Computed values

compound; space group; case; theory; ²³Na nuclear quadrupole coupling constant [MHz]; N↑ − N↓ in the atom's Voronoi cell [electrons]
C; Fd3̄m; substitutional Na impurity, charge 0, spin 3/2, about Td symmetry, nucleus: Na with 12 C at 1.90 to 2.57 Å, part of the defect, 1.9 Å from the atom with the most spin; r2SCAN on HSE06 geometries; 0.00; 0.154